Relaxed structures from a DFT study of the reaction La-O-H* + TiCl4 → La-O-TiCl3* + HCl (next cycle's ligand exchange; following O-H* + LaCp3 → O-La(C5H5)2* + CpH and then O-La(C5H5)2* + H2O → O-La(C5H5)(OH)* + CpH and then O-La(C5H5)(OH)* + H2O → O-La(OH)2* + CpH; the grafted La is bonded to two O and two OH of the surface) on α-cristobalite SiO2(101) with 4.9 single silanols per nm²

They can include metastable forms, forms that only their symmetry keeps from distorting, and reference structures, such as a clean host or a free molecule. Many lattices were held, and may come from another functional. Learned potentials proposed many of the starting structures, and made any amorphous part.

A slab (3 Cl, 16 H, 1 La, 66 O, 32 Si and 1 Ti atoms), relaxed in r2SCAN+rVV10 with the first 40 atoms held:
119
Lattice="12.8567 0 0 -2.0524 12.6918 0 0 0 25" pbc="T T F"
H 7.08 2.814 6
H 3.353 5.987 6
H -0.375 9.16 6
H 8.755 12.333 6
H 1.73 0.184 6.474
H 10.859 3.357 6.474
H 7.132 6.53 6.474
H 3.405 9.703 6.474
O 5.86 1.102 7.332
O 2.133 4.275 7.332
O 11.262 7.448 7.332
O 7.535 10.621 7.332
Si 6.589 2.542 7.355
Si 2.862 5.715 7.355
Si -0.866 8.888 7.355
Si 8.264 12.061 7.355
Si 2.254 0.294 7.843
O 9.266 0.518 7.774
Si 11.383 3.467 7.843
O 5.539 3.691 7.774
Si 7.656 6.64 7.843
O 1.812 6.864 7.774
Si 3.929 9.813 7.843
O 10.942 10.037 7.774
O 0 2.816 7.898
O 9.129 5.989 7.898
O 5.402 9.162 7.898
O 1.675 12.335 7.898
Si 5.232 0.017 8.345
O 2.383 1.84 8.29
Si 1.505 3.19 8.345
O 11.512 5.013 8.29
Si 10.634 6.363 8.345
O 7.785 8.186 8.29
Si 6.907 9.536 8.345
O 4.058 11.358 8.29
O 7.806 2.577 8.414
O 4.078 5.75 8.414
O 0.351 8.923 8.414
O 9.48 12.096 8.414
Si 9.111 1.725 8.845
Si 5.378 4.893 8.85
O 10.41 2.679 8.864
O 6.679 5.851 8.863
Si 1.65 8.063 8.853
O 2.952 9.023 8.868
Si 10.777 11.237 8.852
O -0.772 12.187 8.868
O 5.277 0.616 9.849
O 1.536 3.814 9.833
O 10.664 7.014 9.818
O 6.88 10.179 9.833
O 8.946 1.153 10.344
O 5.189 4.292 10.331
O 1.449 7.475 10.343
O 10.542 10.656 10.341
O 0.088 2.132 11.237
O 9.175 5.353 11.199
O 1.692 11.685 11.245
Si 4.534 0.409 11.261
Si 0.871 3.554 11.278
Si 9.979 6.758 11.251
O 5.432 8.536 11.282
Si 6.236 9.935 11.293
O 3.57 1.655 11.564
O -0.161 4.759 11.597
O 8.963 7.968 11.584
O 5.228 11.151 11.681
Si 9.43 1.403 11.868
Si 5.665 4.523 11.863
Si 1.922 7.667 11.881
Si 11.03 10.836 11.873
O 7.138 3.9 12.098
O 3.392 7.055 12.115
O -0.363 10.175 12.057
O 10.875 0.754 12.16
O 9.55 2.965 12.246
O 5.801 6.096 12.197
Si 8.671 4.319 12.349
O 2.025 9.239 12.254
Si 1.166 10.597 12.327
O -1.67 12.395 12.263
Si 12.435 1.1 12.386
O 2.003 3.563 12.429
O 11.134 6.749 12.383
Si 4.933 7.445 12.388
O 7.416 9.953 12.398
O 5.651 0.365 12.472
Si -0.402 5.883 12.741
O 8.323 0.659 12.782
Si 3.356 2.731 12.793
O 4.605 3.772 12.81
O 0.865 6.889 12.826
Si 8.723 9.065 12.752
O 9.993 10.066 12.844
Si 5.038 12.331 12.758
O -0.172 1.772 13.848
O 8.874 5.029 13.802
O 1.399 11.339 13.759
O 5.106 8.046 13.879
H 0.733 1.712 14.188
O 3.228 1.948 14.172
H 9.75 4.939 14.203
O -0.752 5.172 14.162
H 6.005 8.132 14.222
O 8.381 8.325 14.157
H -0.35 4.314 14.343
H 8.677 7.412 14.27
O 4.792 11.802 14.297
H 1.13 11.037 14.666
H 5.573 11.851 14.873
La 4.66 0.495 15.13
O 6.591 2.009 15.133
Cl 9.231 0.547 16.089
O 1.419 11.715 16.265
Ti 7.551 1.979 16.494
Cl 8.138 4.011 17.144
H 1.187 11.283 17.089
Cl 6.071 0.906 17.858

A slab (3 Cl, 16 H, 1 La, 66 O, 32 Si and 1 Ti atoms), relaxed in r2SCAN+rVV10 with the first 40 atoms held:
119
Lattice="12.8567 0 0 -2.0524 12.6918 0 0 0 25" pbc="T T F"
H 7.08 2.814 6
H 3.353 5.987 6
H -0.375 9.16 6
H 8.755 12.333 6
H 1.73 0.184 6.474
H 10.859 3.357 6.474
H 7.132 6.53 6.474
H 3.405 9.703 6.474
O 5.86 1.102 7.332
O 2.133 4.275 7.332
O 11.262 7.448 7.332
O 7.535 10.621 7.332
Si 6.589 2.542 7.355
Si 2.862 5.715 7.355
Si -0.866 8.888 7.355
Si 8.264 12.061 7.355
Si 2.254 0.294 7.843
O 9.266 0.518 7.774
Si 11.383 3.467 7.843
O 5.539 3.691 7.774
Si 7.656 6.64 7.843
O 1.812 6.864 7.774
Si 3.929 9.813 7.843
O 10.942 10.037 7.774
O 0 2.816 7.898
O 9.129 5.989 7.898
O 5.402 9.162 7.898
O 1.675 12.335 7.898
Si 5.232 0.017 8.345
O 2.383 1.84 8.29
Si 1.505 3.19 8.345
O 11.512 5.013 8.29
Si 10.634 6.363 8.345
O 7.785 8.186 8.29
Si 6.907 9.536 8.345
O 4.058 11.358 8.29
O 7.806 2.577 8.414
O 4.078 5.75 8.414
O 0.351 8.923 8.414
O 9.48 12.096 8.414
Si 9.109 1.722 8.848
O 10.409 2.678 8.865
Si 5.378 4.894 8.852
O 6.681 5.85 8.863
Si 1.65 8.065 8.853
O 2.952 9.023 8.867
Si 10.778 11.237 8.851
O -0.772 12.188 8.868
O 5.277 0.62 9.844
O 1.535 3.814 9.834
O 10.654 6.995 9.828
O 6.901 10.187 9.826
O 8.935 1.143 10.346
O 5.184 4.322 10.344
O 1.442 7.495 10.349
O 10.551 10.649 10.338
O 0.064 2.139 11.223
O 9.18 5.338 11.244
O 5.441 8.513 11.223
Si 4.544 0.425 11.261
Si 0.859 3.554 11.275
Si 9.981 6.745 11.27
Si 6.244 9.915 11.27
O 1.705 11.699 11.267
O 3.573 1.666 11.553
O -0.162 4.767 11.595
O 8.966 7.958 11.598
O 5.208 11.109 11.653
Si 9.413 1.37 11.877
Si 5.649 4.539 11.882
Si 1.915 7.683 11.886
Si 11.035 10.84 11.87
O 7.117 3.907 12.108
O 3.39 7.077 12.108
O -0.356 10.191 12.073
O 10.87 0.742 12.156
O 5.789 6.11 12.246
O -1.669 12.402 12.245
O 9.515 2.93 12.261
O 2.025 9.251 12.287
O 5.688 0.406 12.445
Si 12.428 1.101 12.374
O 1.981 3.545 12.437
Si 8.656 4.293 12.375
O 11.139 6.749 12.399
Si 4.931 7.468 12.365
O 7.406 9.934 12.391
Si 1.172 10.617 12.353
Si 5.028 12.287 12.733
O 8.333 0.587 12.795
Si 3.344 2.728 12.791
O 4.574 3.788 12.81
Si -0.396 5.882 12.751
O 0.868 6.893 12.83
Si 8.725 9.065 12.757
O 9.989 10.075 12.837
O -0.168 1.769 13.836
O 8.849 4.964 13.847
O 5.121 8.187 13.816
O 1.404 11.366 13.78
H 0.743 1.716 14.159
O 3.231 1.924 14.161
O -0.722 5.167 14.173
O 8.39 8.344 14.173
O 4.722 11.691 14.24
H -0.322 4.307 14.347
H 9.697 4.809 14.286
H 8.725 7.452 14.323
H 5.953 8.004 14.273
H 4.86 10.746 14.39
H 1.305 11.003 14.699
O 6.547 2.171 14.859
La 4.74 0.552 15.125
Cl 5.97 5.261 15.671
Ti 6.797 3.244 16.117
O 1.806 11.58 16.288
Cl 8.908 3.187 16.805
H 1.604 11.093 17.088
Cl 5.385 2.209 17.6

A slab (3 Cl, 16 H, 1 La, 66 O, 32 Si and 1 Ti atoms), relaxed in r2SCAN+rVV10 with the first 40 atoms held:
119
Lattice="12.8567 0 0 -2.0524 12.6918 0 0 0 25" pbc="T T F"
H 7.08 2.814 6
H 3.353 5.987 6
H -0.375 9.16 6
H 8.755 12.333 6
H 1.73 0.184 6.474
H 10.859 3.357 6.474
H 7.132 6.53 6.474
H 3.405 9.703 6.474
O 5.86 1.102 7.332
O 2.133 4.275 7.332
O 11.262 7.448 7.332
O 7.535 10.621 7.332
Si 6.589 2.542 7.355
Si 2.862 5.715 7.355
Si -0.866 8.888 7.355
Si 8.264 12.061 7.355
Si 2.254 0.294 7.843
O 9.266 0.518 7.774
Si 11.383 3.467 7.843
O 5.539 3.691 7.774
Si 7.656 6.64 7.843
O 1.812 6.864 7.774
Si 3.929 9.813 7.843
O 10.942 10.037 7.774
O 0 2.816 7.898
O 9.129 5.989 7.898
O 5.402 9.162 7.898
O 1.675 12.335 7.898
Si 5.232 0.017 8.345
O 2.383 1.84 8.29
Si 1.505 3.19 8.345
O 11.512 5.013 8.29
Si 10.634 6.363 8.345
O 7.785 8.186 8.29
Si 6.907 9.536 8.345
O 4.058 11.358 8.29
O 7.806 2.577 8.414
O 4.078 5.75 8.414
O 0.351 8.923 8.414
O 9.48 12.096 8.414
Si 9.109 1.721 8.842
Si 5.375 4.893 8.842
O 10.404 2.683 8.866
O 6.682 5.846 8.867
Si 1.65 8.065 8.856
O 2.955 9.019 8.867
Si 10.783 11.239 8.853
O -0.772 12.194 8.865
O 5.292 0.641 9.834
O 1.555 3.835 9.824
O 6.914 10.179 9.832
O 10.6 6.941 9.853
O 8.94 1.106 10.323
O 5.144 4.293 10.314
O 10.609 10.659 10.349
O 1.435 7.513 10.358
O 0.07 2.185 11.199
Si 4.595 0.427 11.267
Si 0.885 3.585 11.268
O 5.516 8.521 11.3
Si 6.304 9.928 11.302
O 1.8 11.68 11.267
Si 10.028 6.805 11.356
O 3.596 1.643 11.574
O -0.119 4.808 11.595
O 9.213 5.417 11.55
O 9.041 8.044 11.659
O 5.245 11.103 11.684
Si 9.47 1.333 11.834
Si 5.654 4.496 11.831
Si 1.972 7.677 11.88
Si -1.725 10.894 11.868
O 7.122 3.83 11.974
O 3.447 7.037 12.009
O 10.929 0.709 12.081
O -0.268 10.233 12.093
O 9.565 2.906 12.181
O 5.841 6.059 12.194
O -1.56 12.466 12.2
Si 12.469 1.121 12.336
Si 4.979 7.413 12.348
O 2.097 9.236 12.309
O 5.764 0.444 12.425
O 2.006 3.541 12.43
Si 8.622 4.19 12.404
O 11.264 6.855 12.39
O 7.473 9.983 12.411
Si 1.271 10.623 12.382
Si 5.084 12.306 12.737
O 8.42 0.565 12.788
Si 3.363 2.721 12.796
O 4.598 3.781 12.801
Si -0.33 5.916 12.763
Si 8.823 9.171 12.812
O 0.973 6.875 12.865
O 10.076 10.187 12.859
O -0.197 1.789 13.809
O 5.186 8.054 13.832
O 1.539 11.402 13.784
O 8.589 4.522 14.03
H 0.684 1.709 14.2
O 3.276 1.952 14.184
O -0.704 5.186 14.163
H -0.363 4.298 14.317
O 8.693 8.526 14.287
O 4.777 11.782 14.268
H 9.452 4.68 14.445
O 6.747 2.307 14.524
H 7.916 7.992 14.481
H 4.96 10.867 14.509
H 5.227 7.407 14.552
H 1.513 11.064 14.711
La 4.919 0.74 15.144
Ti 7.259 3.458 15.615
Cl 6.151 5.468 15.606
O 2.099 11.713 16.294
Cl 9.263 3.006 16.528
H 1.956 11.215 17.101
Cl 5.901 2.512 17.306

A slab (3 Cl, 16 H, 1 La, 66 O, 32 Si and 1 Ti atoms), relaxed in r2SCAN+rVV10 with the first 40 atoms held:
119
Lattice="12.8567 0 0 -2.0524 12.6918 0 0 0 25" pbc="T T F"
H 7.08 2.814 6
H 3.353 5.987 6
H -0.375 9.16 6
H 8.755 12.333 6
H 1.73 0.184 6.474
H 10.859 3.357 6.474
H 7.132 6.53 6.474
H 3.405 9.703 6.474
O 5.86 1.102 7.332
O 2.133 4.275 7.332
O 11.262 7.448 7.332
O 7.535 10.621 7.332
Si 6.589 2.542 7.355
Si 2.862 5.715 7.355
Si -0.866 8.888 7.355
Si 8.264 12.061 7.355
Si 2.254 0.294 7.843
O 9.266 0.518 7.774
Si 11.383 3.467 7.843
O 5.539 3.691 7.774
Si 7.656 6.64 7.843
O 1.812 6.864 7.774
Si 3.929 9.813 7.843
O 10.942 10.037 7.774
O 0 2.816 7.898
O 9.129 5.989 7.898
O 5.402 9.162 7.898
O 1.675 12.335 7.898
Si 5.232 0.017 8.345
O 2.383 1.84 8.29
Si 1.505 3.19 8.345
O 11.512 5.013 8.29
Si 10.634 6.363 8.345
O 7.785 8.186 8.29
Si 6.907 9.536 8.345
O 4.058 11.358 8.29
O 7.806 2.577 8.414
O 4.078 5.75 8.414
O 0.351 8.923 8.414
O 9.48 12.096 8.414
Si 9.106 1.722 8.85
Si 5.376 4.894 8.849
Si 1.652 8.065 8.85
O 10.41 2.673 8.866
O 6.682 5.846 8.865
O 2.952 9.025 8.866
Si 10.776 11.237 8.85
O -0.771 12.186 8.868
O 5.3 0.616 9.845
O 1.525 3.802 9.842
O 10.673 6.986 9.832
O 6.914 10.187 9.826
O 8.902 1.156 10.349
O 5.151 4.326 10.338
O 1.472 7.482 10.343
O 10.537 10.654 10.336
O 9.242 5.29 11.235
O 5.499 8.469 11.214
Si 4.567 0.416 11.26
O 0.086 2.12 11.251
Si 0.877 3.538 11.299
Si 10.026 6.708 11.281
Si 6.273 9.887 11.27
O 1.713 11.701 11.251
O 3.606 1.661 11.547
O -0.139 4.748 11.65
O 8.994 7.909 11.613
O 5.222 11.065 11.663
Si 9.398 1.352 11.878
Si 5.654 4.506 11.865
Si 1.957 7.687 11.873
Si 11.043 10.829 11.862
O 7.12 3.843 12.024
O -0.343 10.176 12.014
O 10.855 0.704 12.093
O 3.431 7.08 12.112
O 2.066 9.261 12.247
O 9.498 2.901 12.313
Si 8.642 4.274 12.347
O 5.819 6.067 12.266
Si 1.179 10.602 12.315
O -1.676 12.385 12.268
Si 12.4 1.078 12.375
O 2.016 3.515 12.444
O 11.177 6.71 12.413
Si 4.978 7.44 12.366
O 7.437 9.902 12.389
O 5.701 0.374 12.457
Si 5.035 12.241 12.742
O 8.332 0.552 12.805
Si 3.374 2.699 12.802
O 4.613 3.756 12.831
Si -0.33 5.889 12.794
O 0.909 6.927 12.826
Si 8.756 9.032 12.755
O 10.022 10.037 12.835
O 8.806 5.046 13.769
O 5.19 8.158 13.816
O 1.37 11.321 13.765
O 12.533 1.74 13.851
H 0.568 1.899 14.185
O 3.282 1.882 14.163
H 6.076 8.076 14.197
O 8.411 8.318 14.175
O 4.717 11.633 14.241
O -0.43 5.257 14.276
H 8.835 7.466 14.342
H 11.886 4.471 14.393
H 4.842 10.684 14.38
H 8.146 4.879 14.46
H 1.313 10.896 14.661
La 4.691 0.43 15.144
O 6.621 1.892 15.392
Cl 6.451 5.062 15.912
O 1.846 11.385 16.257
Ti 6.583 2.952 16.682
H 1.673 10.854 17.037
Cl 4.653 2.224 17.634
Cl 8.318 2.615 18.002
